DFT results

* Co2NiBe2B in Cmcm: r2SCAN meta-GGA formation enthalpy -0.29 eV per atom
* LiCaAl2Si2 in #194: a learned potential, which relaxed it where DFT didn't MLIP equilibrium volume V0 19.95 Å3/atom, MLIP formation energy of the MLIP-relaxed structure -0.272 eV per atom, ML-predicted energy above hull at the ML-relaxed geometry 64 meV atom⁻¹
* Sr8Cu3In4N5 in #71: r2SCAN+rVV10 crystallographic density Dx 5.35 g/cm^3, energy above the convex hull of competing phases -10 meV atom⁻¹, cohesive energy per atom 3.78 eV per atom, density of states at the Fermi energy 0.16 per eV per atom; vs experimental value: density 5.26 g/cm³ (orthorhombic, single crystal, calculated from X-ray cell)
* GaTeCl in #58: HSE06 hybrid DFT calculated lowest direct bandgap 3.17 eV
* AgMoO2(AsO4) in #29: r2SCANh formation enthalpy -1.43 eV per atom
* Ca2Ir2Ge in #71: r2SCAN meta-GGA average volume per atom 20.4 Å3/atom
* alpha-LiFeO2-type LiInO2: r2SCAN+rVV10 average volume per atom 10.7 Å3/atom
* LuPd2Au in #123: r2SCAN meta-GGA phonon-limited resistivity at 300 K along the most conductive direction (r2SCAN) 6.98 uOhm cm, maximum-to-minimum directional resistivity ratio from the r²SCAN functional 1.75, electrical resistivity due to phonon scattering at 77 K, calculated with Ziman's formula and the r2SCAN functional 1.89 uOhm cm, temperature coefficient of the phonon-limited resistivity at 300 K in r2SCAN 0.348 % per K, Drude relaxation time at 300 K 48.8 fs, Drude plasma frequency calculated with r2SCAN 3.21 eV
* BiSeBr in Pnma: r2SCAN+rVV10 with independent particles and r2SCAN+rVV10's gap, at long wavelengths zero-frequency birefringence at the independent-particle level 0.238, index of refraction n(λ → ∞) at the independent-particle level 2.87
* Cs6HgTe4 in #186: r2SCAN+rVV10 crystallographic density Dx 4.68 g/cm^3, cohesive energy per atom 2.54 eV per atom
* Ac3Cu2Ge4 in #12: r2SCAN meta-GGA formation enthalpy -0.75 eV per atom
* BaAl2TeI6 in #1: r2SCAN+rVV10 average volume per atom 41.9 Å3/atom